Simulation summary

[PBEsol on HSE06 geometries] monoclinic HfO2 (P21/c), Ca on Hf's site next to interstitial H, charge 0, spin 1/2, about C1 symmetry, nucleus: Hf with 7 O at 2.05 to 2.28 Å, 2.12 Å from the atom with the most spin (remark: this charge is never the stable one; the isotropic part lacks core polarization): A_iso(¹⁷⁷Hf) = -12.7 MHz, dipolar ¹⁷⁷Hf hyperfine coupling constant T (A∥ = a_iso + 2T) = -0.41 MHz